Computed values

PBEsol predicts that the (010) surface of EuI2 in P21/c (8.1 Å film) has an ionisation energy of 2.92 eV.
r2SCAN predicts that nickel substituting for copper (Ni_Cu) in CuGe2Zr in P4/nmm (on 1 of 8 sublattice sites) has a D(E) averaged from about 0.4 eV below to about 0.4 eV above EF of 0.407 states/eV per atom.
r2SCAN predicts that neutral interstitial cobalt (Co_i) in CoGa4RuSc3 in P3 (27-atom supercell) has a D(E) averaged from about 0.4 eV below to about 0.4 eV above EF of 0.511 states/eV per atom.
PBEsol predicts that La4CoBiSb in Amm2 has a formation enthalpy of -0.68 eV per atom.